Calculated properties

HfPtAu7 in Imm2 was studied in r2SCAN, where its ρ equals 18.36 g/cm³, its average distance from each atom to its closest neighbor equals 2.808 Å, its cell parameter a equals 4.161 Å, its cell parameter along the b axis equals 8.632 Å, its cell parameter along the c axis equals 8.823 Å and its mean Hf-site bond distance (CN = 12) equals 2.893 Å.